Fe6Sn (C2/m) was studied in DFT (r2SCAN), where its D(E) averaged from about 0.4 eV below to about 0.4 eV above EF equals 0.560 states/eV per atom, its spin polarization near the Fermi level equals -39.67 % and its maximum atom-resolved spin moment equals 2.781 μ_B.
Within DFT (PBEsol), a neutral scandium-on-gold antisite in Sc3Au2CuZn3 intermetallic (#157) (27-atom supercell) is found to have a D(E) averaged from about 0.4 eV below to about 0.4 eV above EF of 0.703 states/eV per atom.
A neutral native sulfur interstitial in yttrium indium sulfide (Y4InS2) (#11) (28-atom supercell) was studied in hybrid DFT (HSE06), where its D(E) averaged from about 0.4 eV below to about 0.4 eV above EF equals 0.460 states/eV per atom.
Within DFT (PBEsol), GeSi8C3 (Pmm2) is found to have a D(E) averaged from about 0.4 eV below to about 0.4 eV above EF of 0.153 states/eV per atom.